First-principles data

r²SCAN+U+rVV10 gives monoclinic Mn5SnO12 (C2/m) a magnetisation of 0.90 T.
r²SCAN+rVV10 gives monoclinic Rb3CeP2Se8 (P21/c) an electron density of states mass of 4.3 m_e, an effective density of conduction states at 300 K of 2.2e+20 per cm³, a distance to the next conduction band of its spin of 0.04 eV, a hole density of states mass of 15 m_e, an effective density of valence states at 300 K of 1.4e+21 per cm³ and a distance to the next valence band of its spin of 0.01 eV.
r2SCAN meta-GGA gives DyY3N4 (Pm-3m) an electron density of states mass of 0.62 m_e, an effective density of conduction states at 300 K of 1.2e+19 per cm³, a distance to the next conduction band of 0.00 eV, a hole mass of 0.50 m_e, a hole density of states mass of 1.2 m_e and an effective density of valence states at 300 K of 3.5e+19 per cm³.
r2SCAN meta-GGA predicts that rhombohedral Ti2AlC (R-3m) has an absorption of a small sphere in water (400 to 700 nm) of 13 μm²/μm³ and an absorption of a small sphere in water (700 to 1350 nm) of 5.3 μm²/μm³.